First-principles data

1. Sr5Mn5O13 [P4/m], neutral Mn vacancy, site 4k at 0.1 0.69 0.5, Mn-rich: r²SCAN+U defect formation energy 5.8 eV
2. trigonal CaRu2O6(0001) [No. 162], top layer half a plane of Ca, then 3 O: r2SCAN surface energy γ 0.9 J/m^2
3. Sr2GdRuO6 [P21/c], (010) surface, ending in O over O and Sr, from the bulk band edges: HSE06 ionisation energy 6.4 eV
4. monoclinic SiAs [C2/m], Ge on As's site, site 4i at 0.33 0 0.33: HSE06 (0/−1) charge transition level above the VBM 0.29 eV, (0/−1) charge transition level below the CBM 1.23 eV
5. orthorhombic lead tetraborate [No. 31], Pb-site vacancy, at the defect's most favorable μ limit: r²SCAN with HSE06 band edges defect formation enthalpy with the Fermi energy at midgap -0.54 eV
6. SrWxCr1−xO4 (x = 0.75) [No. 88], random alloy: r2SCAN atomic volume 14 A^3/atom
7. Y2NbRu2 [Immm], (101) surface, ending in half a plane of Nb over Y: r2SCAN workfunction 3.0 eV
8. tetragonal ZrOTe [No. 129], native Zr interstitial: r²SCAN+rVV10 with HSE06 band edges (remark: further charges may be stable) (+3/+2) charge transition level above the VBM 0.49 eV, (+3/+2) charge transition level below the CBM 0.80 eV
9. hexagonal SrAgAs(10-11) [No. 194], top layer half a plane of Sr, then Ag: r2SCAN isotropic surface stress f (tensile positive) 0.0 N/m
10. scheelite-type barium molybdate, neutral Mo-site vacancy, Mo-rich growth conditions: r2SCAN defect formation energy 12.4 eV
11. GdCuO2 [R-3m], (01-12) surface, ending in O over GdCu, from the bulk band edges: r2SCAN E_vac − E_CBM 1.8 eV
12. farringtonite-type cobalt phosphate(011), top layer O (out of PO), then Co, O, P (out of PO) and O: r²SCAN+U magnetic moment within the atomic spheres of the uppermost Co atoms 2.47 Bohr magnetons
13. orthorhombic Y211(100) [No. 62], top layer YO2, then BaO: r2SCAN magnetic moment within the atomic spheres of the uppermost Cu atoms 0.59 Bohr magnetons
14. orthorhombic CaZn2 [No. 74]: r2SCAN atomic volume 21 A^3/atom
15. monoclinic Y2Pt6Al(100) [No. 12], top layer Y, then 2 Pt: r2SCAN workfunction 4.0 eV
16. In2Ti2O7 [C2/m], interstitial In, in the growth that favours it most: r²SCAN with HSE06 band edges charge-state +3 formation energy (EF at the VB maximum) -6.94 eV, charge-state +2 formation energy (EF at the VB maximum) -3.36 eV, charge-state +1 formation energy (EF at the VB maximum) -0.30 eV, charge-state 0 formation energy (EF at the VB maximum) 3.86 eV, charge-state -1 formation energy (EF at the VB maximum) 8.07 eV